Simulation summary

Task: estimate the HSE06 result for scandium dioxide in P$\bar{1}$ (uniaxial strain ε = +1% along [001]).
Answer: theoretical band-gap energy 0.00 eV

Q: What does r2SCAN give for MgCd$_{5}$S$_{6}$ in Cm?
A: The theoretical band-gap energy is 1.89 eV.

Task: estimate the HSE06 result for Ba$_{6}$HfO$_{8}$ in Fm$\bar{3}$m.
Answer: theoretical band-gap energy 3.81 eV

Task: estimate the DD-r2SCANH result for Ca$_{2}$Ga$_{2}$S$_{5}$ in P$\bar{3}$m1.
Answer: theoretical band-gap energy 2.43 eV

Task: estimate the r2SCAN result for SrYZn in I4/mmm.
Answer: theoretical band-gap energy 0.00 eV

Q: What does HISS give for ZrTi$_{2}$PtO in I4/mcm?
A: The theoretical band-gap energy is 0.00 eV.

Q: What does r2SCANh give for Sr$_{2}$Mg$_{3}$O$_{5}$ in Immm?
A: The theoretical band-gap energy is 3.20 eV.

Q: What does LDA give for ordered W$_{0.75}$Mo$_{0.25}$N in P$\bar{6}$m2?
A: The theoretical band-gap energy is 0.00 eV.